{"compound": "barium–phosphorus complex in 10 nm thick Ga25In11N36", "method": "VASP (PBE)", "defect energy level relative to the valence band maximum [eV]": 0.9598}